| formula | system | theory | remark | alloy formation energy referenced to the corresponding AlTe and GaTe sheets [meV atom⁻¹] |
|---|---|---|---|---|
| Al3GaTe4 | sheet | LDA | doubtful: it includes the strain energy of another functional's geometry | -9.036 |
| ordered Al₀.₅Ga₀.₅Te | 2D sheet | LDA | doubtful: it includes the strain energy of another functional's geometry | -16.23 |